First-principles data

InGa4NAs4 [R3m] was studied in PET-MAD-S 1.6 (machine-learned potential), where its formation energy equals -0.34 eV per atom.

trigonal In4B2P3As3 [P3m1, trigonal] was studied in r²SCAN, where its bulk modulus equals 72 GPa.

Within r²SCAN+D3(BJ), monoclinic C8H20Cl4Se2Sn [P21/c, monoclinic] (pressurized to 1 GPa) (remark: doubtful) is found to have a hole mass (harmonic mean over directions) of 3.256 m_e.

Within r²SCAN, rhombohedral NiFe5Cr [R3m, rhombohedral] (remark: doubtful) is found to have a magnetic moment of 1.85 μB per atom.

Within HSE06+D3(BJ), trigonal ReNb2ZrS8 [P3m1, trigonal] (remark: doubtful: it includes the strain energy of another functional's geometry) is found to have a formation energy of -1.09 eV per atom.

orthorhombic ScCa3NSb2 [Immm, orthorhombic] (under uniaxial strain of -0.5% in the [010] direction) was studied in MACE-MPA-0 (machine-learned potential), where its volume equals 24.5 Å³ per atom.

Within GGA-PBEsol, orthorhombic AlAg2CaSe4 [I222, orthorhombic] (constrained to the BaAg2AlSe4 lattice) is found to have a mean distance to the nearest neighbour of 2.563 Å and a mean distance from the Ca site to its 8 nearest neighbours of 3.303 Å.

orthorhombic ZrTe5 [Cmcm, orthorhombic] (under uniaxial strain of -0.75% in the [001] direction) was studied in DFT-LDA, where its calculated band gap equals 0.00 eV. Measurements on ZrTe5 (Cmcm) find an optical gap of 0.03 eV (single crystal, 3e+16 carriers per cm³, low-carrier sample A, absorption onset well above the 6 meV band gap, optical conductivity).

Within rVV10, CO2-III is found to have a lowest optical phonon at the zone centre (negative if imaginary) of 59.76 cm⁻¹.

tetragonal Ni2KCs2F7 [I4/mmm, tetragonal] was studied in PBE+U, where its largest spin moment on one atom equals 1.830 μB.

Within r²SCAN, rhombohedral Al3Ga2P5 [R3m, rhombohedral] (under uniaxial strain of +2.4% in the [11-20] direction) is found to have a volume of 20.6 Å³ per atom.

RbKC2O2 [Cmcm] was studied in mBJ (remark: doubtful), where its hole mass (harmonic mean over directions) equals 4.164 m_e.

Within PET-MAD-S 1.6 (machine-learned potential), orthorhombic GaCuMg2Se4 [Aem2, orthorhombic] is found to have a volume of 24.1 Å³ per atom.

Cu3GaS6 [Cmmm] was studied in GGA-PBEsol (remark: doubtful), where its mean distance to the nearest neighbour equals 2.291 Å, its lattice constant a equals 9.547 Å, its lattice constant b equals 10.19 Å, its lattice constant c equals 3.552 Å and its mean distance from the Ga site to its 8 nearest neighbours equals 2.744 Å.

Within GGA-PBEsol, tetragonal CoRuZrGe [P4/nmm, tetragonal] is found to have a calculated band gap of 0.00 eV.

Within PET-OMAD-S (machine-learned potential), monoclinic Sn2CuAs3 [Cc, monoclinic] (sheared by +3% between the [100] and [010] axes) is found to have an energy relative to the unstrained cell of 1.819 meV/atom and a shear stress of 0.778 GPa.

trigonal Zn4CoMgO6 [P3, trigonal] was studied in SevenNet-l3i5 (machine-learned potential), where its lowest optical phonon at the zone centre (negative if imaginary) equals 92.40 cm⁻¹.

Within GGA-PBEsol, tetragonal RhNiTi4 [P4/mmm, tetragonal] (-3% biaxial strain parallel to (001)) is found to have a volume of 14.2 Å³ per atom.

Nb2MoAl [P4/mmm] was studied in GGA-PBEsol, where its calculated band gap equals 0.00 eV.

ErPdAs [F-43m] was studied in GGA-PBEsol, where its volume equals 20.7 Å³ per atom.

Within HSE, rhombohedral Cu4BaAs2 [R-3m, rhombohedral] (+1.6% equibiaxial strain in (0001), other strain components zero) is found to have a density of states within about 0.2 eV of the Fermi level of 0.115 states/eV per atom.

CoNiAg14 [Cmmm] was studied in GGA-PBEsol, where its formation energy equals 0.14 eV per atom.

Within SOGGA11, orthorhombic HgTa3N [Cmcm, orthorhombic] is found to have a density of states within about 0.2 eV of the Fermi level of 0.430 states/eV per atom.

Within HSE, triclinic HgZn2Te3 [P1, triclinic] (under uniaxial strain of +1.2% in the [001] direction) is found to have a calculated band gap of 0.62 eV.